| compound | theory | remark | result |
|---|---|---|---|
| reaction CuI* + Al* → AlI* + Cu* on Al-terminated θ-CuAl2(001) | optB88-vdW//rev-vdW-DF2 | this method puts whole depositions too far uphill; the surface itself rearranges | reaction energy (each species adsorbed separately) 0.41 eV |
| Rh(C2H5)F(ads) → Rh(C2H5)(ads) + F(ads) on RhAl(110) with mixed Al/Rh termination | optB88-vdW//rev-vdW-DF2 | the same calculation in rev-vdW-DF2 missed its lab check | activation barrier from the adsorbed reactant 0.19 eV |